First-principles data

When 1T-platinum diselenide (P3̄m1, #164) (+1.6% (0001) biaxial strain) is calculated with optB88-vdW (remark: doubtful: it relaxed to a cell whose proportions differ from the given one's by over 8%), the frequency of the lowest Γ-point optical mode (negative values denote imaginary frequencies) is 156.2 1/cm.
When a sheet of gallium(II) sulfide (GaS) (under an in-plane biaxial strain of +4.8%) is calculated with LDA, the frequency of the lowest Γ-point optical mode (negative values denote imaginary frequencies) is 67.27 1/cm.
We ran r2SCAN on BaSrHfTiO₆ (F4̄3m, #216) and found that its frequency of the lowest Γ-point optical mode (negative values denote imaginary frequencies) is -51.18 1/cm.
When Ca2HfRuO6 (I4/m) is calculated with MACE-MPA-0 (machine-learned potential), the frequency of the lowest Γ-point optical mode (negative values denote imaginary frequencies) is -130.4 1/cm.
We ran r2SCAN on YInAlN3 (P3m1) and found that its frequency of the lowest Γ-point optical mode (negative values denote imaginary frequencies) is 108.4 1/cm and its relative permittivity εr (electronic contribution, averaged over directions) is 7.355.
We ran PET-OMat-S (machine-learned potential) on rutile vanadium dioxide (remark: doubtful: it relaxed to a cell whose proportions differ from the given one's by over 8%) and found that its frequency of the lowest Γ-point optical mode (negative values denote imaginary frequencies) is 174.8 1/cm.
When Mn4Sn2CN (P-3m1) is calculated with PET-OMat-S (machine-learned potential), the frequency of the lowest Γ-point optical mode (negative values denote imaginary frequencies) is 59.55 1/cm.
We ran SevenNet-0 (machine-learned potential) on BaMnAu₂ (P4/mmm, #123) and found that its frequency of the lowest Γ-point optical mode (negative values denote imaginary frequencies) is 36.72 1/cm.
When Ag2CuAl (P4/mmm) (at 8 GPa) is calculated with MACE-MPA-0 (machine-learned potential), the frequency of the lowest Γ-point optical mode (negative values denote imaginary frequencies) is 102.1 1/cm.
We ran LDA on PtInGa (F-43m) and found that its frequency of the lowest Γ-point optical mode (negative values denote imaginary frequencies) is 143.9 1/cm.
When Cs₂PbSnI₆ (Pmc2₁, #26) is calculated with PET-OMAD-S+D3(BJ) (machine-learned potential), the frequency of the lowest Γ-point optical mode (negative values denote imaginary frequencies) is 19.53 1/cm.
When a sheet of PtSe is calculated with PBEsol, the frequency of the lowest Γ-point optical mode (negative values denote imaginary frequencies) is 107.0 1/cm.
When Zr₂VN (P6₃/mmc, #194) is calculated with MACE-MPA-0 (machine-learned potential), the frequency of the lowest Γ-point optical mode (negative values denote imaginary frequencies) is 19.77 1/cm.
We ran PET-OMAD-S+D3(BJ) (machine-learned potential) on HfSSe (P3m1) (-1% biaxial strain in the (0001) plane) and found that its frequency of the lowest Γ-point optical mode (negative values denote imaginary frequencies) is 113.5 1/cm.
We ran SevenNet-0 (machine-learned potential) on Cd6S4SeTe (P3m1) and found that its frequency of the lowest Γ-point optical mode (negative values denote imaginary frequencies) is 20.03 1/cm.
When TiSiO4 (Cmmm) (-1.5% uniaxial strain along [100]) is calculated with PBE, the frequency of the lowest Γ-point optical mode (negative values denote imaginary frequencies) is 112.8 1/cm.
When ordered Sn₀.₅Si₀.₅O₂ (C2, #5) is calculated with SevenNet-l3i5 (machine-learned potential), the frequency of the lowest Γ-point optical mode (negative values denote imaginary frequencies) is -43.36 1/cm.
We ran PET-OMAD-S (machine-learned potential) on TaWMo₂Si₈ (I4̄m2, #119) and found that its frequency of the lowest Γ-point optical mode (negative values denote imaginary frequencies) is 136.8 1/cm.
When CsAgF₂ (R3̄m, #166) is calculated with PET-MAD-S 1.6 (machine-learned potential), the frequency of the lowest Γ-point optical mode (negative values denote imaginary frequencies) is 65.55 1/cm.
We ran r2SCAN on In₆PAs₅ (P3m1, #156) (+2.4% biaxial (0001) strain at constant perpendicular cell length) and found that its frequency of the lowest Γ-point optical mode (negative values denote imaginary frequencies) is 29.65 1/cm.
When Ta₆PtAl (P4̄m2, #115) is calculated with PET-OMat-S (machine-learned potential), the frequency of the lowest Γ-point optical mode (negative values denote imaginary frequencies) is 53.62 1/cm.
When scandium phosphide (ScP) (P6₃/mmc, #194) (lattice fixed to that of TiP) is calculated with MACE-MPA-0 (machine-learned potential), the frequency of the lowest Γ-point optical mode (negative values denote imaginary frequencies) is 148.7 1/cm.
When Ge₂CO₆ (C2, #5) is calculated with PBEsol, the frequency of the lowest Γ-point optical mode (negative values denote imaginary frequencies) is 131.8 1/cm.
We ran PET-OMAD-S (machine-learned potential) on LuInAl₂As₄ (P4/mmm, #123) and found that its frequency of the lowest Γ-point optical mode (negative values denote imaginary frequencies) is -34.29 1/cm.